Computed values

* periodic bulk crystal of ZnF2 (P42/mnm), etch reaction ZnF2(s) + HCl(g) → ZnFCl(g) + HF(g): RPBE//r2SCAN+rVV10 (remark: only r2SCAN+rVV10 has a lab check's verdict) overall reaction energy per atom removed 0.65 eV
* AlBr* + * → Al* + Br* on Mo(111), with * a surface site: rev-vdW-DF2 (remark: this method puts whole depositions too far uphill) reaction energy (each species adsorbed separately) -0.50 eV
* rock-salt YBi, relaxed using the r2SCAN functional: PBEsol + Boltzmann transport with a constant mean free path (remark: not checked against measurements; without dispersion, so weakly bound layers or chains may lie too far apart) transverse orbital magnetoresistance Δρ/ρ (averaged over three axes, with field times mean free path at 100 T nm) 1.4 %, transverse orbital magnetoresistance Δρ/ρ (averaged over three axes, with field times mean free path at 1000 T nm) 78 %, longitudinal orbital magnetoresistance Δρ/ρ (averaged over three axes, with field times mean free path at 100 T nm) 0.12 %, longitudinal orbital magnetoresistance Δρ/ρ (averaged over three axes, with field times mean free path at 1000 T nm) 2.1 %
* fourth intermediate in the aqueous cleavage of the Si-N bond of Si(NH2)3-N(SiH3)2 (a cluster model of silicon nitride) by acid hydrolysis with H3O⁺, 3 further explicit waters, etchant at 1 mol/L, associative path; at this point: adduct: ωB97M-V/SMD//B3LYP-D4 Si-N Wiberg bond order (bond to the leaving group) 0.48, intrinsic atomic orbital charge on the central Si 1.72 e, intrinsic atomic orbital charge on the leaving N -1.13 e
* gas-phase reaction Ta(N(CH3)2)5 → TaH(N(CH3)2)4 + CH3NCH2: transition-state theory on PBE0-D3(BJ) with Lindemann falloff (remark: the same calculation in ωB97M-V missed its lab check on main-group rates; the saddle lies below the separated products) log10 of the rate constant in s⁻¹ (300 °C, in 100 Pa of N2) -1.5
* monoclinic InGaZnO4 (P2/m, No. 10), Cr(Ga) defect, Ga and Zn ordered in rows, charge +2, spin 1/2, about Cs symmetry, nucleus: O with 1 Cr at 1.76 Å, 1 Ga at 2.02 Å and 1 Zn at 2.12 Å, 1.76 Å from the atom with the most spin, mean of 2 alike: r2SCAN on HSE06 geometries (remark: in a test radical the isotropic part was over 25% off the all-electron value) isotropic ¹⁷O hyperfine coupling a -5.24 MHz, axial ¹⁷O hyperfine coupling b (A∥ = a + 2b) -10.6 MHz
* single gas-phase pair of neutral Li and Ru atoms, different orbitals for different spins, lowest state found: scalar-relativistic r2SCAN net number of unpaired spins (0.8 Å apart) 1, net number of unpaired spins (0.9 Å apart) 1, net number of unpaired spins (1 Å apart) 1, net number of unpaired spins (1.1 Å apart) 1, net number of unpaired spins (1.2 Å apart) 1, net number of unpaired spins (1.3 Å apart) 1
* gaseous SnO(OH), name: hydroxooxotin: ωB97M-V//ωB97X-D3(BJ) (remark: not checked against measurements) vertical ionization energy 10.21 eV, adiabatic ionization energy (the cation is rearranged) 8.75 eV, vertical electron affinity 2.40 eV, adiabatic electron affinity 2.72 eV, anion vertical detachment energy 2.98 eV
* gas-phase reaction Si(CH3)3(N(CH3)2) + Si(NH2)4 → Si(CH3)3(NH2) + Si(NH2)3(N(CH3)2), second reactant: a molecular model of an amino group; surface modeled: silicon nitride: transition-state theory with Eckart tunneling on r2SCAN-D4//ωB97X-D3(BJ) (remark: not checked against measurements) log10 of the rate constant in cm³ molecule⁻¹ s⁻¹ (100 °C, high-pressure limit) -33.2, log10 of the rate constant in cm³ molecule⁻¹ s⁻¹ (200 °C, high-pressure limit) -29.9, log10 of the rate constant in cm³ molecule⁻¹ s⁻¹ (300 °C, high-pressure limit) -27.7, log10 of the rate constant in cm³ molecule⁻¹ s⁻¹ (400 °C, high-pressure limit) -26.1
* cubic In2O3, N(O)-Ga(In) complex, charge -1, on the In site with 6 O at 2.18 Å, atom: Ga with 1 N at 1.98 Å and 5 O at 2.09 to 2.11 Å, part of the defect: PBEsol ΔSCF on r2SCAN geometries (remark: such values missed their lab check, which had only other elements) core-level Ga 2p binding-energy shift (relative to Ga on In's site at charge 0) -0.63 eV
* single gas-phase pair of neutral Ca and Tc atoms, lowest electronic state found, classical scattering, repulsive part of the potential, vs. center-of-mass energy: scalar-relativistic MP2 (remark: not checked against measurements; less sure, as one determinant describes the pair poorly; far from CCSD(T), as second order isn't enough) momentum-transfer cross section (at 100 eV) 3.83 Å², momentum-transfer cross section (at 300 eV) 2.41 Å², momentum-transfer cross section (at 1000 eV) 1.31 Å², momentum-transfer cross section (at 3000 eV) 0.647 Å²
* clean NiSi(010) (Pnma setting, b the shortest axis), Cl atom (bonded to Si, and to Ni of the surface) of intact adsorbed SiH3Cl, surface coverage 0.89 nm⁻²: r2SCAN on r2SCAN+rVV10 geometries (remark: the thin slab distorts; the surface is metastable, as it has a lower form; partly dissociated, with a bond stretched by over 18%; at best metastable, as a reacted form is lower) Bader charge of Cl (ground state) -0.64 e, Bader charge of Cl (with the core hole, counting its charge) -0.04 e, adsorbate's gain of Bader electrons with the core hole (which overstates the charge transfer) 0.65
* P42/nmc tetragonal Hf0.5Zr0.5O2 containing 12.5% titanium on the metal sites, +2% biaxial strain relative to the polar phase's (001) plane, lowest-energy orientation for this phase, one Hf14Zr14Ti4O64 SQS cell: r²SCAN (remark: not checked against measurements; the tetragonal cell is distorted, and is tetragonal only on average) shortest edge of the pseudocubic cell 5.024 Å, middle edge of the pseudocubic cell 5.109 Å, longest edge of the pseudocubic cell 5.371 Å
* gas-phase dissociation BMe2(NMe3) → BMe2 + NMe3: CCSD(T)//ωB97X-D3(BJ) (remark: not checked against measurements) bond dissociation energy at 0 K 1.13 eV
* amorphous indium zinc oxide with an atomic In:Zn ratio of 2:1, In atom (neighbours O at 2.12, 2.15, 2.19, 2.21, 2.26 and 2.43 Å; nearest metal Zn at 3.11 Å; 5.46 Å from the defect) at an O vacancy holding one H (charge 0; as H on metal; the missing O was bonded to 4 In; nearest metals In at 2.0 Å, In at 2.2 Å, In at 2.2 Å, In at 2.7 Å and Zn at 3.6 Å): LAK on r2SCAN geometries (remark: a learned potential made the glass; it may ionize in a larger cell; this form is never the stable one in HSE06) net s spin on the atom (in its PAW sphere) 0.003 electrons, net p spin on the atom (in its PAW sphere) 0.002 electrons, net d spin on the atom (in its PAW sphere) 0.001 electrons
* cation-deficient wurtzite Ga0.75Sc0.25N with 2.08% of cation sites vacant to compensate O on 6.25% of anion sites, stress-free, one Ga35Sc12N45O3 SQS, homogeneous ferroelectric reversal along the path through the layered-hexagonal nonpolar reference: PBEsol (remark: the same calculation in r2SCAN+rVV10 missed its lab check; real films switch at far lower fields) intrinsic coercive field from the path's steepest slope (forward) 22.1 MV/cm, intrinsic coercive field from the path's steepest slope (backward) 21.8 MV/cm